DFT results

crystal & space group & system & functional & result \\
\hline
antiperovskite Sr$_3$PbO & - & - & r2SCAN+rVV10 & heat of formation -1.70 eV per atom \\
SrSn$_4$ & R$\bar{3}$m, no. 166 & - & DFT (r2SCAN) & heat of formation -0.33 eV per atom \\
ZnNi$_3$FeRuO$_8$ & R3m, no. 160 & - & r2SCAN+U & density ρ 5.92 g cm⁻³; decomposition energy ΔE$_d$ (compound minus competing phases) -1 meV/atom \\
LaPdGe & Pnma & - & DFT (r2SCAN) & heat of formation -0.97 eV per atom \\
FeGaO$_3$(11$\bar{2}$0) surface & P6$_3$/mmc, no. 194 & - & r2SCAN+U & surface formation energy 1.12 J/m2 \\
α-B$_6$O & - & - & derived from diffusion Monte Carlo on cohesion (with LDA's fixed nodes) and from the RPA on formation and cohesion (on r2SCAN's orbitals) & RPA underbinding in the cohesive energy 0.41 eV per atom \\
Zr$_2$TaSe & P4/nmm, no. 129 & - & DFT (r2SCAN) & magnetic moment per atom 0.00 μ_B/atom \\
ZrTiCr$_2$As$_2$ & Pmc2$_1$, no. 26 & double counting: fixed, bands: pbesol, kelvin: 600 & PBEsol+DMFT at 600 K with a fixed double counting, paramagnetic & PM-state E$_{gap}$ (DMFT) 0.0 eV; mass enhancement m*/m from DFT+DMFT 3.56; DMFT Sommerfeld coefficient per mole of formula units 67.1 mJ/(mol K²); long-time local moment from DMFT 1.96 μB; DMFT instantaneous local magnetic moment 2.76 μB \\